Calculated properties

r²SCAN+rVV10 run on Tl2HgTiSe4 [P2/m] finished: ρ = 7.97 g/cm^3, energy relative to the most stable decomposition products = 78 meV per atom, cohesive energy = 3.30 eV/atom, total DOS at the Fermi energy = 0.11 per eV per atom
DFT-HSE06 run on Na3AgTe2 [R-3c] finished: calculated energy gap = 2.6 eV